| Compound | Space group | System | Method | Remark | Average volume per atom [Å³ per atom] |
|---|---|---|---|---|---|
| TiNbGe2 | No. 65 | 7.5 GPa | MACE-MPA-0 (machine-learned potential) | - | 15.8 |
| Ni6GeSi | No. 123 | under biaxial strain of -1% in the (001) plane | PET-OMAD-S (machine-learned potential) | - | 10.5 |
| Li2InCl5 | No. 87 | - | LDA | - | 20.5 |
| PbAs2Sb2O9 | No. 139 | 5 GPa | PBE | - | 14.6 |
| Cu2ZnSiO4 | No. 164 | - | PBE | - | 11.1 |
| W2Mo2S7Se | No. 6 | -2% uniaxial deformation along [010] | GFN1-xTB (tight binding) | - | 17.3 |
| ZrTiCu2 | Amm2 | - | EAM (force field) | doubtful: it relaxed to a cell whose proportions differ from the given one's by over 8% | 15.4 |
| Sr2ZrHfO6 | No. 123 | 4 GPa | PET-OMat-S (machine-learned potential) | - | 14.0 |